According to rVV10, a sheet of Hf4TiSSe9 in Cm (1 layer) has an ionization potential of 5.64 eV.
According to DFT (PBEsol), As incorporated on the Ge sublattice (As$_\text{Ge}$) in ordered Mn$_{2}$FeGe$_{0.5}$Si$_{0.5}$ in P$\bar{4}$m2 (1 of 4 replaced) (remark: doubtful) has a lattice constant a of 3.944 Å, a lattice constant c of 5.587 Å, a mean distance from the doped site to its 8 nearest neighbours of 2.413 Å and a change in volume per atom of -0.077 %.
At the r2SCAN meta-GGA level, a (1 0 0)-oriented SrNbIr surface in P4/nmm (9.1 Å thick film) shows a mean distance to the nearest neighbour of 2.780 Å, a distance between the film's outermost nuclei of 7.178 Å and a shortest distance between two atoms of 2.412 Å.
At the PET-OMat-S (machine-learned potential) level, Co$_{3}$Tl$_{2}$O$_{8}$ in C2/m shows a shear modulus (Hill average) of 56.15 GPa, a Young's modulus (Hill average) of 148.5 GPa, a highest zone-centre vibration of the computed cell of 594.8 cm⁻¹, a Poisson's ratio (Hill average) of 0.323, a longitudinal speed of sound in a polycrystal of 5.182 km/s and a transverse speed of sound in a polycrystal of 2.651 km/s.
According to r2SCAN+D3(BJ), a sheet of TaSn2Se6 in C2/m (2 layers) has a mean distance to the nearest neighbour of 2.629 Å, a height between the outermost atoms of 9.575 Å and a mean spacing of the layers of 6.263 Å.
At the DFT-LDA level, a (1 0 0)-oriented MgZn$_{2}$SSe$_{2}$ surface in I$\bar{4}$m2 (7.9 Å thick film) (remark: doubtful: it includes the strain energy of another functional's geometry) shows a surface energy of 0.53 J/m².
At the r2SCAN meta-GGA level, Re incorporated on the Mg sublattice (Re$_\text{Mg}$) in AlB2-type magnesium diboride in P6/mmm (1 of 24 replaced) shows a substitution energy of -0.56 eV.
According to DFT (PBEsol), a neutral In-on-Ir antisite (14-fold site) in Ir3RhIn4 in I4/mmm (32-atom cell) has a density of states within about 0.4 eV of the Fermi level of 0.526 states/eV per atom.
According to TM, the (100) surface of RuRh2Pt in I-4m2 (3.8 Å film) has a density of states within about 0.2 eV of the Fermi level of 1.884 states/eV per atom.
At the DFT-LDA level, Pb incorporated on the Bi sublattice (Pb$_\text{Bi}$) in BaSrBiSbO$_{6}$ in R3 (1 of 4 replaced) (remark: doubtful) shows a net spin moment of the cell of 0.001 μB and a largest spin moment on one atom of 0.000 μB.
At the DFT (PBEsol) level, MgCo$_{4}$Ga$_{3}$ in R$\bar{3}$m shows a lowest optical phonon at the zone centre (negative if imaginary) of 132.4 cm⁻¹.
At the HSE06 hybrid DFT level, the (10-10) surface of Mn5Rh in P-62m (15.1 Å film) (remark: doubtful: it includes the strain energy of another functional's geometry) shows a surface energy of 2.89 J/m².
According to DFT-LDA, Ti$_{6}$CoCu in I4/mmm has a calculated band gap of 0.00 eV.
According to HSE06 hybrid DFT, MnFe$_{5}$Pt$_{2}$Ni$_{8}$ in P1 (remark: doubtful: it includes the strain energy of another functional's geometry) has an energy of formation of -0.23 eV per atom.
According to PBEsol+SOC, In$_{7}$FeSe$_{8}$ in P3m1 (dopants close together) has a net spin moment of the cell of 7.992 μB, a largest spin moment on one atom of 3.266 μB and a largest orbital moment on one atom, in size of 0.145 μB.
According to r2SCAN+SOC, a neutral missing Ca atom (V$_\text{Ca}$) in Ca$_{2}$RhN$_{2}$ in I4/mmm (25-atom simulation cell, with respect to the elemental phases) has a defect formation energy of 4.65 eV.
At the r2SCAN+rVV10 level, Bi substituting for Se (next to 3 Mo) in WMo3S4Se4 in Pmm2 (1 in 8) shows a net spin moment of the cell of 0.997 μB and a largest spin moment on one atom of 0.164 μB.
At the HSE06 hybrid DFT level, Ge incorporated on the In sublattice (Ge$_\text{In}$) (site 2 of 2) in Sc$_{4}$In$_{3}$N$_{7}$ in Immm (1 of 6 replaced) shows a calculated widest gap near the Fermi level of 2.279 eV and a calculated gap between filled and empty levels of 0.000 eV.
At the SevenNet-l3i5 (machine-learned potential) level, a neutral missing Co atom (V$_\text{Co}$) (site 1 of 3) in La$_{2}$Co$_{3}$NiSi$_{4}$ in P$\bar{4}$m2 (30-atom simulation cell, with respect to the elemental phases) shows a defect formation energy of 1.41 eV.
According to v2-sregTM, a (0001)-oriented ScPd$_{3}$Au$_{3}$ surface in R$\bar{3}$ (9.3 Å thick film) has a density of states within about 0.2 eV of the Fermi level of 0.432 states/eV per atom.
At the DFT (PBEsol) level, the (100) surface of Ca2ZrO4 in Pbam (14.2 Å film) shows an ionization potential of 5.76 eV.
At the B3LYP level, KAuSe in Cmcm (remark: doubtful: it relaxed to a cell whose proportions differ from the given one's by over 8%) shows a calculated widest gap near the Fermi level of 2.894 eV and a calculated gap between filled and empty levels of 2.894 eV.
At the DFT (PBEsol) level, TiVO$_{4}$ in I4$_{1}$md shows a transverse speed of sound in a polycrystal of 4.740 km/s and an elastic Debye temperature of 731.2 K.
At the HISS level, Sr$_{8}$Mg$_{4}$In$_{12}$Al$_{15}$Cd in I$\bar{4}$m2 shows a density of states within about 0.4 eV of the Fermi level of 0.210 states/eV per atom.